Computed values

r2SCAN+D3(BJ)-ATM gives Y6C3Se2S (space group C2/m) ((001)-plane biaxial strain: +1.5%) an atomic volume of 20 Å^3/atom.
r2SCAN gives BaSrMg4 (space group Imm2) a computed E_gap of 0.0 eV.
r2SCAN predicts that KSeO2F (space group P2_1/m) (uniaxially strained by +1.6% along [100], zero transverse strain) has a computed E_gap of 3.9 eV.
rVV10 predicts that CrRh3 (space group Pm-3m) (remark: without LO-TO splitting) has a highest phonon wavenumber at q = 0 (without LO–TO splitting) of 224 1/cm.
r2SCAN predicts that beta1-Cu3Al (space group Fm-3m) (+1% biaxial strain in the (111) plane) has a frequency of the lowest Γ-point optical mode (negative values denote imaginary frequencies) of 154.5 1/cm.
r2SCAN gives Bi2O2S (space group Pnnm) (uniaxial [001] strain of +0.5%) (remark: without LO-TO splitting) a highest phonon wavenumber at q = 0 (without LO–TO splitting) of 545 1/cm.
r2SCAN+SOC predicts that V4Au (space group I4/m) has a density of states within about 0.2 eV of the Fermi energy of 1.011 states/eV per atom.
r2SCAN predicts that LuNa2GaS4 (space group I-4) has a frequency of the lowest Γ-point optical mode (negative values denote imaginary frequencies) of 87.31 1/cm.
PBEsol gives Be2HgZnTe4 (space group P3m1) a formation energy from the elements of -0.2 eV/atom.
LDA predicts that In4PAsSb2 (space group Cm) has a computed E_gap of 0.0 eV.
PBEsol predicts that NbMo (space group Cmm2) has an electrical resistivity at 300 K of 6 uOhm cm.
PBEsol gives RbSrAs (space group P4/nmm) an electron effective mass m* of 0.21 m_e.
HSE06 predicts that Rb4ZnSb2 (space group R-3m) has a frequency of the lowest Γ-point optical mode (negative values denote imaginary frequencies) of 22.48 1/cm.
HSE06 gives Ti3Se (space group Cmcm) a computed E_gap of 0.0 eV.
PBEsol predicts that HfNb2Au (space group P4/mmm) has a frequency of the lowest Γ-point optical mode (negative values denote imaginary frequencies) of 68.68 1/cm.
PBEsol gives Hg4ZnSSe4 (space group R3m) a formation energy from the elements of -0.3 eV/atom.